Computed values

compound & space group & functional & result \\
\hline
Tutton salt Rb2Ni(SeO4)2·6H2O & - & r2SCAN+U shifted to the HSE06 gap & refractive index along a* (λ = 589 nm) 1.57; RI at 589 nm (along b) 1.57; c-axis refractive index at 589 nm 1.58 \\
La2H4Se & R-3m & r2SCAN shifted to the HSE06 gap & no(589 nm) 2.66; c-axis refractive index at 589 nm 2.60 \\